Simulation summary

compound, case, functional, remark, result
Mo segregant at the coincidence interface between Cu(111) and β-Si3N4(0001), "one solute atom per 0.50 nm², with Si3N4 strained -0.3% and -0.3% to fit a 9:1 surface-cell match at 0° rotation", PBEsol, "the same calculation in r2SCAN missed its lab check; an idealized interface, with no sites tried inside the Si3N4; the conductor would break within itself first; the fracture surfaces are metastable", "Δ(2γ_int) per solute atom in the Rice-Wang model, solute on the Cu fracture surface (negative = embrittling) 0.52 eV"
Ti substituting for Al at the (112)[1-10] symmetric tilt grain boundary in θ-CuAl2, one solute atom per 0.83 nm², RPBE, not checked against measurements; the fracture surfaces are metastable, "Rice-Wang ΔW_sep per solute, most favorable free-surface site on either side of the fracture (< 0 embrittling) 0.28 eV"
Co at the Σ7 (111) twist grain boundary in fcc Cu, one solute atom per 1.16 nm², r²SCAN, only its sign was checked against measurements, "Rice-Wang ΔW_sep per solute, most favorable free-surface site on either side of the fracture (< 0 embrittling) 0.01 eV; change in work of separation per area, solute in the most favourable surface site on either side of the fracture 0.00 J m-2"
H at the Σ11 (113)[1-10] symmetric tilt grain boundary in fcc Ir, one solute atom per 0.86 nm², r²SCAN, only its sign was checked against measurements, "Rice-Wang ΔW_sep per solute, most favorable free-surface site on either side of the fracture (< 0 embrittling) -1.45 eV; change in work of separation per area, solute in the most favourable surface site on either side of the fracture -0.27 J m-2"